We ran AM05 on Sr2CuZn in R3m and found that its lowest optical phonon at the zone centre (negative if imaginary) is 67.35 cm⁻¹.